| crystal | symmetry | system | functional | remark | result |
|---|---|---|---|---|---|
| hexagonal WVS4 | No. 187 | neutral antisite vanadium on the tungsten sublattice, supercell of 24 atoms | PBE+D3(BJ) | - | electronic density of states near the Fermi level (within about 0.4 eV) 0.407 states/eV per atom; spin polarisation near the Fermi level -16.23 %; total spin magnetic moment of the cell 3.142 μB; highest spin magnetic moment among all atomic sites 0.648 μB |
| HfZrSe3Te | Pm | sheet, 2 layers | LDA | doubtful | electronic density of states near the Fermi level (within about 0.2 eV) 0.144 states/eV per atom |
| Al4In2Te3Se3 | - | sheet | r2SCAN | doubtful | electron affinity χ 3.6 eV |
| orthorhombic SnGeO4 | No. 65 | neutral tin vacancy (V_Sn), supercell of 24 atoms | HSE06 | - | calculated E_LUMO − E_HOMO 0.000 eV; total spin magnetic moment of the cell 4 μB; highest spin magnetic moment among all atomic sites 0.523 μB |